Simulation summary

According to HISS, a Ga dangling bond back-bonded to three N atoms near the interface of SiO2 on the polar faces of GaN (0.7 Å into the GaN from interface 1, the Ga face, (0001), of GaN against SiO2, total charge 0, reaction: among the atoms of Ga-H + H′2, a step that breaks Ga-O, Ga-H and H-H and forms Ga-H and H-H) (remark: one path at one site in one model; a more direct path may be much lower; not checked against measurements) has an E_a (forward) of 0.95 eV.
According to HISS, a Ge dangling bond (backed by two Si and one Ge) near the interface of SiO2 on relaxed Si0.5Ge0.5(001) (1.4 Å into the Si0.5Ge0.5 from interface 1, total charge 0, reaction: Ge• + H2O → Ge-OH + H) (remark: one path at one site in one model; the released atom ends up bonded, not free; not checked against measurements) has an E_a (forward) of 1.80 eV, a reverse energy barrier of 1.00 eV and a reaction energy of 0.80 eV.
At the HISS level, an O vacancy near the interface of amorphous La2O3 on amorphous HfO2 (0.5 Å into the amorphous HfO2 from interface 1, total charge +1, reaction: H in the O vacancy → the vacancy + H on a nearby anion) (remark: one path at one site in one model; a doubtful saddle; no saddle lies above both ends; not checked against measurements) shows an E_a (forward) of 2.80 eV and a reverse energy barrier of 0.00 eV.
According to hybrid DFT (HSE06), an N vacancy near the interface of Si3N4 on the polar faces of Al0.25Ga0.75N (3.4 Å into the amorphous Si3N4 from interface 1, the metal face, (0001), of Al0.25Ga0.75N against Si3N4, total charge +1, reaction: the N vacancy + H2 → 2 H on its cations) (remark: one path at one site in one model; not checked against measurements) has an E_a (forward) of 0.78 eV, a reverse energy barrier of 1.70 eV and a reaction energy of -0.92 eV.